Formula	Space group	Theory	Remark	Mixing energy relative to Nb₃WS₈ and Nb₃SnS₈ in the R3m structure [meV/atom]
Nb6 S16 Sn1 W1	Pm	r2SCAN+D3(BJ)	doubtful: it includes the strain energy of another functional's geometry	40.98